First-principles data

- magnesium- and zirconium-codoped wurtzite GaN, with 8.33% and 8.33% of cation sites occupied, respectively, fully relaxed Ga40Mg4Zr4N48 supercell, one special quasi-random structure: HSE06 on r2SCAN+rVV10 geometries (remark: this method missed its lab check) theoretical band gap (counting any defect levels) 3.1 eV
- a 4-atom Cu cluster on bare monoclinic HfO2(-111), unreacted with the surface: DFT (PBEsol) (remark: the same calculation in r2SCAN+rVV10 missed its lab check) energy of the heaped or upright form less the flat-lying form 0.29 eV
- V_O defect in the interface region of a-HfO2 on a-Al2O3, z = 0.5 Å into a-HfO2 (z = 0 at interface 2), bonding neighbors: 1 Al, 3 Hf: DFT (r2SCAN) (remark: one site in one model; shallow levels aren't counted; a lower structure may be missing) stable charge with the Fermi level at the VBM of amorphous HfO2 2 e, stable charge with the Fermi level at the CBM of amorphous HfO2 -2 e
- clean Si(001)-2×1 at an in-plane strain of −3.0%, reaction SiH2Cl2(g) → SiHCl2* + H* (dissociative adsorption) at the two atoms of one dimer (bare Si and bare Si), 2.22 nm² slab cell: transition-state theory on RPBE//r2SCAN+rVV10 (remark: r2SCAN+rVV10 missed its lab check on barriers) log10 of the rate of crossing the barrier in s⁻¹ (from the gas at 1 Torr, per free site, 400 °C) -2.6, log10 of the rate of crossing the barrier in s⁻¹ (from the gas at 1 Torr, per free site, 600 °C) -1.6, log10 of the rate of crossing the barrier in s⁻¹ (from the gas at 1 Torr, per free site, 800 °C) -1.0, log10 of the rate of crossing the barrier in s⁻¹ (from the gas at 1 Torr, per free site, 1000 °C) -0.6
- gas-phase reaction TaF4(NMe2) → TaF4 + NMe2: a collision-limit estimate on CCSD(T)//PBE0-D3(BJ) (remark: not checked against measurements) log10 of an upper bound on the high-pressure rate constant in s⁻¹ (200 °C) -21.2, log10 of an upper bound on the high-pressure rate constant in s⁻¹ (300 °C) -14.1, log10 of an upper bound on the high-pressure rate constant in s⁻¹ (400 °C) -9.2
- low-density a-InGaZnO4 (ρ = 4.75 g/cm³), H atom (neighbours Zn at 1.74 Å (which has 3 O), In at 1.77 Å (3 O); nearest O at 2.77 and 3.02 Å) at an O vacancy holding one H (charge +1; as H on metal; the missing O was bonded to 1 In, 1 Ga and 1 Zn; nearest metals In at 2.0 Å, Zn at 2.0 Å, Ga at 3.4 Å, In at 3.6 Å and Zn at 4.1 Å): DFT (r2SCAN) (remark: such values missed their lab check, which had only other elements; a learned potential made the glass) quadrupole coupling C_Q of ²H 0.073 MHz, field-gradient asymmetry η 0.20
- NaCl-type GaN with zinc substituting for 4.17% of the cations and oxygen for 4.17% of the anions, fully relaxed Ga46Zn2N46O2 supercell, one special quasi-random structure: DFT (r2SCAN) (remark: the same calculation in r2SCAN+rVV10 missed its lab check) energy relative to the wurtzite phase 902.7 meV per formula unit
- wurtzite AlN [P6_3mc, No. 186], Au at an interstitial site (Au_i), at the energy minimum of the migration path: hybrid DFT (HSE06) (remark: not checked against measurements) lowest principal value of the elastic dipole (positive if it expands the crystal) (charge +1, Fermi level at the valence band top) 16.2 eV, middle principal value of the elastic dipole (positive if it expands the crystal) (charge +1, Fermi level at the valence band top) 20.1 eV, highest principal value of the elastic dipole (positive if it expands the crystal) (charge +1, Fermi level at the valence band top) 39.6 eV
- Si44N62H26 model of a-SiN:H with 20% hydrogen content, one NO molecule, at the limiting constriction of one model cell, a ring with 8 Si and 8 N, centered 1.18 Å from the closest atom of the gas-free glass, tightest contact N–N at 1.94 Å: rev-vdW-DF2 on r2SCAN+rVV10 geometries (remark: not checked against measurements; the glass is a bond-switching model; the search can miss sites where the gas takes an electron or reacts; for the intact gas, which may also react with the glass; the gas is partly an ion, which semilocal DFT favours) barrier to permeation (highest point of the easiest path through the glass, relative to the free gas) 1.35 eV, barrier to diffusion (highest point of the easiest path through the glass, relative to the lowest site) 1.44 eV
- isolated neutral Br–Rb diatomic system, lowest potential curve found, separated-atom asymptote set to zero: scalar-relativistic ωB97M-V (remark: not checked against measurements) interaction energy (0.7 Å apart) 652.0 eV, interaction energy (0.8 Å apart) 403.2 eV, interaction energy (0.9 Å apart) 263.8 eV, interaction energy (1 Å apart) 178.0 eV, interaction energy (1.1 Å apart) 121.7 eV, interaction energy (1.2 Å apart) 83.44 eV
- clean W(110), S atom (bonded to H and C, and to 2 W of the surface) of intact adsorbed EtSH, surface coverage 0.88 nm⁻²: RPBE ΔSCF on r2SCAN+rVV10 geometries (remark: not checked against measurements; at best metastable, as a reacted form is lower) core-level S 2p3/2 binding-energy shift (relative to S bonded to H and C in gaseous EtSH, after adding the adsorbate-free surface's work function) -0.39 eV
- 4H-SiC, B–O complex (B_Si–O_i), ground-state configuration in each charge state: hybrid DFT (HSE06) (remark: not checked against measurements) change in formation energy at a hydrostatic volume change of -1.5% (charge -1, Fermi level at the valence band top) 66 meV, change in formation energy at a hydrostatic volume change of +1.5% (charge -1, Fermi level at the valence band top) -66 meV, change in formation energy at -2% biaxial strain in the (001) plane (charge -1, Fermi level at the valence band top) 233 meV, change in formation energy at +2% biaxial strain in the (001) plane (charge -1, Fermi level at the valence band top) -424 meV, change in formation energy at -1% strain under uniaxial stress along [100] in the most favourable orientation (charge -1, Fermi level at the valence band top) -135 meV, change in formation energy at +1% strain under uniaxial stress along [100] in the most favourable orientation (charge -1, Fermi level at the valence band top) -165 meV
- La–Si co-doped polar o-phase ZrO2 (Pca2_1) with La on 6.25% and Si on 3.12% of cation sites, compensated by vacancies on 1.56% of O sites, fully relaxed Zr29La2SiO63 supercell, one special quasi-random structure: DFT (r2SCAN) (remark: not checked against measurements; the polar phase is strongly distorted; uncertain, as one strain is very soft) Hill bulk modulus 109 GPa, Hill shear modulus 41 GPa
- Rh [Fm-3m, No. 225], I at an interstitial site (I_i), p(I2) = 1 bar, compound formation neglected: RPBE on rescaled r2SCAN geometries (remark: not checked against measurements; the small cell strains the interstitial, raising its energy) log10 of the solubility in I atoms per host atom (100 °C) -112.7, log10 of the solubility in I atoms per host atom (400 °C) -64.4, log10 of the solubility in I atoms per host atom (800 °C) -42.0
- AlRu [Pm-3m, No. 221], freestanding 1.47-nm-diameter nanowire oriented along the [100] direction, wire stoichiometry Al19Ru19, 38 atoms in the 1D unit cell, temperature 300 K, axial current flow: DFT (r2SCAN) (remark: not checked against measurements; magnetic here, unlike the bulk, perhaps spuriously; functionals differ widely on its moments; the k-mesh may miscount a channel) ballistic conductance 21.3 G₀, ballistic conductance per cross-sectional area 0.977 ×10¹⁵ S/m², ratio to the bulk's ballistic conductance per area 0.771, ratio to the bulk's conductivity (at the same constant relaxation time) 0.587, share of the ballistic conductance in the majority spin channel 47 %
- gas-phase reaction ZrCl4 + N2H4 → Zr(NH2NH)Cl3 + HCl: ωB97M-V//ωB97X-D3(BJ) Eckart tunneling factor at the highest transition state (100 °C) 1, Eckart tunneling factor at the highest transition state (200 °C) 1, Eckart tunneling factor at the highest transition state (300 °C) 1, Eckart tunneling factor at the highest transition state (400 °C) 1
- the gas-phase reaction WF6 + Si(OH)(OSiH3)3 → W(OSi(OSiH3)3)F5 + HF, second reactant: a molecular model of a lone silanol; surface modeled: silica: ωB97M-V//ωB97X-D3(BJ) Eckart tunneling factor at the highest transition state (100 °C) 1.1, Eckart tunneling factor at the highest transition state (200 °C) 1.1, Eckart tunneling factor at the highest transition state (300 °C) 1, Eckart tunneling factor at the highest transition state (400 °C) 1
- amorphous In-Ga-Zn-O (In:Ga:Zn = 2:3:1), H atom (neighbours Ga at 1.60 Å (which has 3 O), In at 1.92 Å (5 O); nearest O at 2.43 and 2.50 Å) at an O vacancy holding one H (charge +1; as H on metal; the missing O was bonded to 2 In, 1 Ga and 1 Zn; nearest metals Ga at 1.8 Å, In at 2.1 Å, Zn at 2.5 Å, In at 2.5 Å and In at 3.6 Å): HSE06 on r2SCAN geometries (remark: such values missed their lab check, which had only other elements; a learned potential made the glass) quadrupole coupling C_Q of ²H 0.102 MHz, field-gradient asymmetry η 0.09
- amorphous In-Ga-Zn-O (In:Ga:Zn = 3:1:2), In atom (neighbours O at 2.05, 2.11, 2.18 and 2.28 Å; nearest metal Zn at 2.91 Å; 2.23 Å from the defect) at an O vacancy (charge +1; the missing O was bonded to 2 In and 1 Ga; nearest metals Ga at 1.7 Å, In at 2.2 Å, In at 2.4 Å, Ga at 3.2 Å and Zn at 3.4 Å): DFT (r2SCAN) (remark: a learned potential made the glass; it may ionize in a larger cell; this form is never the stable one in HSE06) net s spin on the atom (in its PAW sphere) 0.028 electrons, net p spin on the atom (in its PAW sphere) 0.035 electrons, net d spin on the atom (in its PAW sphere) 0.019 electrons
- aqueous conversion of [Si(C4H3O6)(OH)3]²⁻ (trigonal bipyramidal, singlet, ligand bound by 1 alcohol O and 1 carboxyl O, protonated at alcohol O) to [Si(C4H3O6)(OH)3]²⁻ (tetrahedral, singlet, ligand bound by 1 alcohol O, protonated at alcohol O), ligand, in any protonation state: L-tartrate: LC-ωPBE-D3(BJ)/SMD//B3LYP-D4 with no outer waters (remark: not checked against measurements) standard Gibbs energy change at 25 °C 13.8 kJ/mol
- aqueous conversion of [Hf(C5H7O2)(OH)3(H2O)] (distorted octahedral, singlet, ligand bound by 2 carbonyl O) to [Hf(C5H7O2)(OH)3] (trigonal bipyramidal, singlet, ligand bound by 2 carbonyl O), balanced by liquid water; ligand, in any protonation state: acetylacetonate: LC-ωPBE-D3(BJ)/SMD//B3LYP-D4 with no outer waters (remark: not checked against measurements) standard Gibbs energy change at 25 °C 18.8 kJ/mol
- Rh_5 on clean Ta-terminated θ-TaN(0001), most stable configuration found, no reaction with the surface: RPBE (remark: the same calculation in r2SCAN+rVV10 missed its lab check; a larger cell may hold a lower, longer shape) binding energy per atom against isolated adatoms (positive if bound) -0.13 eV, energy to detach one atom as an isolated adatom -0.13 eV, energy per atom relative to the bulk metal -1.09 eV, binding energy per atom against free atoms (positive if bound) 6.07 eV, energy to split into adsorbed clusters of 3 and 2 atoms -0.09 eV
- wurtzite AlN with Zn on 8.33% of the cation sites and Ti on 8.33% of the cation sites, stress-free, one quasi-random Al40Zn4Ti4N48 cell: hybrid DFT (HSE06) longitudinal sound speed along c at open circuit 9.99 km/s
- polar orthorhombic (Pca21) ZrO2 with Ge on 6.25% of the cation sites, clamped to the polar phase's (001) plane at -3% biaxial strain, in its own lowest orientation, one quasi-random Zr30Ge2O64 cell: DFT (r2SCAN) (remark: not checked against measurements) energy relative to the polar Pca21 film -48.3 meV per formula unit